First-principles data

We ran r2SCAN on O on C's site with added H near the interface of nitrided SiO2 on the polar faces of 4H-SiC (0.9 Å into the 4H-SiC from interface 1, the Si face, (0001), of 4H-SiC against nitrided SiO2) (remark: one site in one model; a metastable level in HSE06; the same calculation in HSE06 missed its lab check) and found that its transition level above valence band of 4H-SiC (+3/+2) is 0.52 eV, its transition level above valence band of 4H-SiC (+2/+1) is 0.15 eV, its transition level above valence band of 4H-SiC (+1/0) is 2.23 eV and its transition level above valence band of 4H-SiC (0/-1) is 2.30 eV.
When the Si vacancy near the interface of an Al2O3 layer on 4H-SiC(0001) (4.0 Å into the 4H-SiC from interface 2, the C face, (000-1), of 4H-SiC against Al2O3, at a site bonded to 4 C) is calculated with TASK (remark: one site in one model; a metastable level in HSE06; the defect moves or rebonds away from this site; includes a wider rearrangement of the stack; involves a charge that breaks a bond of the interface's own; not converged with the cell's size; the same calculation in HSE06 missed its lab check), the transition level above valence band of 4H-SiC (+1/-3) is 0.98 eV.